First-principles data

Task: estimate the DFT-PBEsol result for the band of the rock of CH3 bonded to Si (mixed with the antisymmetric Si-C stretch of CH3 bonded to Si; the 2nd highest in wavenumber of 3 such; 6 modes per cell) on amorphous SiO₂ with surface trimethylsilyloxy (2.1 nm⁻²) and OH (2.1 nm⁻²) species (1.5 nm² per periodic cell) (remark: not checked against measurements; one small patch, and a learned potential made the glass; rough, from few k-points).
Answer: absolute IR intensity A per cell (E ∥ surface, both directions summed) 220 km/mol

Task: estimate the rev-vdW-DF2 result for the band of the bend of H bonded to Ge and Si (mixed with the bend of GeH bonded to two Si; the lower in wavenumber of 2 such; one mode per cell) at the reacting site after the step H* + H* → H2(g) (with both atoms from the first of two neighbouring top atoms that aren't dimerised (SiH-H and GeH-H); each site atom also has an outer H) on H-covered Si(001)-2×1 (2.4 nm² cell) (remark: not checked against measurements; the product may have lower forms).
Answer: absolute IR intensity A per cell (E-field perpendicular to the surface) 0.0 km/mol

Task: estimate the rev-vdW-DF2 result for the band of the symmetric N-H stretch of weakly hydrogen-bonded NH2 bonded to Si (4 modes per cell) at the reacting site before the step N-MoF5* + N2H4 → N-MoF4(NHNH2)* + HF (earlier: MoF6 binds at N-H and loses F as HF; one surface proton had also moved) on β-Si₃N₄(0001) with surface densities of 6.0 nm⁻² for NH₂ and 6.0 nm⁻² for NH (1.5 nm² per periodic cell) (remark: not checked against measurements).
Answer: absolute IR intensity A per cell (E-field perpendicular to the surface) 25 km/mol